DFT results

EuGeNi in P2$_{1}$/c, no. 14 by r²SCAN (remark: metallic, and in good metals electrons carry most of the heat) → B/G 2.19, P-wave velocity V$_{P}$ 3.58 km s⁻¹, shear-wave speed c$_{s}$ 1.91 km s⁻¹, average acoustic velocity 2.13 km s⁻¹, Debye temperature 233 K, κ$_{ph}$,min 0.55 W m⁻¹ K⁻¹
SrAgSn3 in I4mm by r²SCAN → d$_{NN}$(Ag–Sn) 2.69 angstrom, d$_{NN}$(Sr–Sn) 3.70 angstrom
hematite (Fe$_{2}$O$_{3}$) by r2SCAN+U → average Bader volume of Fe 7.7 Å³, average Bader volume of O 11.8 Å³
AsHf$_{2}$Sb in R3m, no. 160 by r²SCAN → interband part of Im ε(ω) at a photon energy of 0.5 eV 46, interband part of Im ε(ω) at a photon energy of 0.75 eV 55, interband part of Im ε(ω) at a photon energy of 1 eV 37, interband part of Im ε(ω) at a photon energy of 1.25 eV 28, interband part of Im ε(ω) at a photon energy of 1.5 eV 23, interband part of Im ε(ω) at a photon energy of 2 eV 20
Al$_{2}$ZnZr$_{2}$ in C2/m, no. 12 by r²SCAN → single-crystal elastic constant C11 231 GPa, single-crystal elastic constant C12 79.7 GPa, single-crystal elastic constant C13 36.8 GPa, single-crystal elastic constant C22 160 GPa, single-crystal elastic constant C23 101 GPa, single-crystal elastic constant C33 195 GPa
B$_{4}$Fr$_{2}$O$_{9}$Si in C2, no. 5 by r2SCAN shifted to the HSE06 gap → n (λ = 589 nm, E at 55° to a) 1.61, refractive index n$_{b}$ at 589 nm 1.61, refractive index at 12° from [001] at a wavelength of 589 nm 1.63
Ca5Zn6 in Cmmm by r²SCAN → theoretical band gap E$_{g}$ 0.0 eV
Ru$_{2}$TaYb in P4/mmm, no. 123 by r²SCAN → optical absorption per unit volume of a small spherical particle in water between 400 and 700 nm 11 μm²/μm³, optical absorption per unit volume of a small spherical particle in water between 700 and 1350 nm 4.7 μm²/μm³